Computed values

At the r²SCAN level, CaHf2N3 (No. 12) shows a γ (most stable face and termination) of 1.28 J/m^2 and an electron work function for the energetically most favorable surface orientation and termination of 1.68 eV.
According to HSE06, TlIn5GaO9F3 (P1) has a calculated direct gap E_g^dir of 2.57 eV and a calculated band-gap energy (incl. SOC) of 2.55 eV.
At the r²SCAN level, PrPt2 (Fd-3m) shows a B_0 of 164 GPa.
According to GW (G0W0@HSE06), Ag2BeSnTe4 (No. 121) (start: HSE06) has a calculated bandgap energy of 0.5 eV.
At the r²SCAN level, HfTiRu2 (Fm-3m) shows a total magnetic moment per atom of 0.0 μ_B/atom.
At the HSE06 level, Co3Mg13O16 (No. 221) shows a total magnetic moment per atom of 0.0 μ_B/atom.
At the r²SCAN+rVV10 level, MgInAlAs2Te (P63mc) shows a calculated bandgap energy of 1.4 eV.
At the r²SCAN level, O6RuSr4 (No. 167) shows a total magnetic moment per atom of 0.0 μ_B/atom.
According to r²SCAN, B8Hf3Mg (No. 191) has a calculated bandgap energy of 0.0 eV.
At the r²SCAN level, a (010)-oriented Al2Ru3Sc surface (No. 65) (remark: on (010), with the saddle 0.28 eV below the gas) shows a r2SCAN activation energy for N2 dissociation from the gas phase of 0.00 eV.
At the r²SCAN level, the (10-14) surface of Sc2Fe3Co (R-3m) shows a surface formation energy of 2.3 J/m^2.
At the r²SCAN level, Nb6W5Pd (P4/mmm) shows a density of 13.03 g/cm^3, a decomposition energy (negative if stable) of 66 meV atom⁻¹, an E_coh per atom of 6.92 eV per atom and a D(E_F) of 0.54 per eV per atom.
At the r²SCAN level, a (010)-oriented La2O5Se2TaY surface (No. 63) shows an ionization energy of 6.4 eV.
According to HSE06, ilmenite-type GeO3Zn (No. 148) has a calculated direct gap E_g^dir of 4.63 eV.
At the HSE06 level, Ga2Te3 (C2221) shows a calculated bandgap energy of 1.0 eV. Experiment gives Ga2Te3 (sphalerite type, F-43m) a band gap of 1.1 eV.
According to GGA-PBEsol, Cr4N5Zr (No. 87) has a largest local moment of 1.93 μB, a μ_0M_s of 0.00 T, an abs(P(E_F)) of 0.00 % and a FM stabilisation energy against the most favourable competing order of -141 meV per magnetic atom.